First-principles data

[HSE06] quartz (SiO2) (No. 154), Si-site B paired with Si-site Ge (B_Si–Ge_Si), charge 0, spin 1/2, about C1 symmetry, nucleus: Si with 4 O at 1.61 to 1.62 Å, 4.35 Å from the atom with the most spin (remark: the isotropic part lacks core polarization): Si-29 contact hyperfine constant = 1.27 MHz, anisotropic ²⁹Si hyperfine constant b (A∥ = a + 2b) = -0.15 MHz
[PBEsol on HSE06 geometries] beta-Si3N4 (No. 176), Si-site Fe (Fe_Si), charge -1, spin 5/2, about Cs symmetry, nucleus: Si with 4 N at 1.69 to 1.75 Å, 3.11 Å from the atom with the most spin, mean of 2 alike (remark: the isotropic part lacks core polarization): Si-29 contact hyperfine constant = -3.09 MHz, anisotropic ²⁹Si hyperfine constant b (A∥ = a + 2b) = -0.51 MHz
[DD-PBE0 on HSE06 geometries] 4H-SiC (No. 186), Si-site P paired with a Si vacancy (P_Si–V_Si), 4H polytype, charge 0, spin 3/2, on the hexagonal site of Si and the quasi-cubic site of Si, about Cs symmetry, nucleus: Si with 4 C at 1.84 to 1.90 Å, 3.71 Å from the atom with the most spin, mean of 2 alike (remark: the isotropic part lacks core polarization): Si-29 contact hyperfine constant = 8.86 MHz, anisotropic ²⁹Si hyperfine constant b (A∥ = a + 2b) = -0.24 MHz
[PBEsol on HSE06 geometries] diamond cubic Si (Fd-3m), vanadium (V, which isn't a vacancy) on Si's site, charge 0, spin 1/2, about D2d symmetry, nucleus: Si with 4 Si at 2.35 to 2.36 Å, 3.88 Å from the atom with the most spin, mean of 8 alike (remark: the ground state is unsure; not a gapped ground state in this method; sensitive to the k-mesh; the isotropic part lacks core polarization): Si-29 contact hyperfine constant = -27.2 MHz, anisotropic ²⁹Si hyperfine constant b (A∥ = a + 2b) = 0.41 MHz
[DD-PBE0 on HSE06 geometries] zinc-blende SiGe, Ge-site P paired with a Si vacancy (P_Ge–V_Si), an ordered alloy, charge -2, spin 1/2, about Cs symmetry, nucleus: Si with 4 Ge at 2.40 to 2.41 Å, 6.22 Å from the atom with the most spin, mean of 2 alike (remark: the isotropic part lacks core polarization): Si-29 contact hyperfine constant = -8.24 MHz, anisotropic ²⁹Si hyperfine constant b (A∥ = a + 2b) = -0.96 MHz
[r²SCAN on HSE06 geometries] sinoite (Si2N2O), N antisite on the O site paired with H in an interstitial position (N_O–H_i), charge +1, spin 1/2, about Cs symmetry, nucleus: Si with 1 O at 1.62 Å and 3 N at 1.72 to 1.73 Å, 3.84 Å from the atom with the most spin, mean of 2 alike (remark: the isotropic part lacks core polarization): Si-29 contact hyperfine constant = 2.69 MHz, anisotropic ²⁹Si hyperfine constant b (A∥ = a + 2b) = -0.24 MHz